First-principles data

Calculations on Si substituting for Mo at the coincidence interface of tetragonal MoSi2(110) with two sheets of graphene (one antisite atom per 0.71 nm², matched at 4:13 surface cells, rotated by 13.9°, graphene strained by 2.1% and 1.8%) with RPBE+D4 (remark: not checked against measurements; an idealized interface, with no sites tried inside the graphene) yield an impurity segregation energy at the most favourable site with respect to a substitutional lattice site in bulk MoSi2 (negative = exothermic) of -3.83 eV. Calculations on Ti substituting for Mo at the (114)[1-10] symmetric tilt grain boundary in C11b MoSi2 (one solute atom per 0.81 nm²) with GGA-PBEsol (remark: not checked against measurements) yield an impurity segregation energy at the most favourable site with respect to a substitutional lattice site in bulk MoSi2 (negative = exothermic) of -0.64 eV.